Computed values

Within HSE06 hybrid DFT, Be1 F6 Sr2 [P3̄m1] is found to have a mean atomic volume of 11.5 Å³ per atom.